Simulation summary

At the HSE06 level, Se substituting for As (Se_As) (site 4 of 4) in triclinic As4 Ga7 N1 P2 (space group P1) (1 in 8) shows a computed maximum gap around the Fermi energy of 0.594 eV and a computed HOMO-LUMO gap of 0.000 eV.